DFT results

When hexafluoroacetylacetone (enol) adsorbed on hydroxylated α-Al2O3(0001), with 15.3 bridging OH per nm² (coverage 0.73 per nm², reacted: split into C5HO2F6 (unbound) and H (on O), 1 O-H bond opened) is calculated with HSE06-D3//r²SCAN+rVV10 (remark: not checked against measurements; other products may be lower), the reaction energy for chemisorption from the gas, with reaction at the surface (negative = exothermic) is -1.19 eV.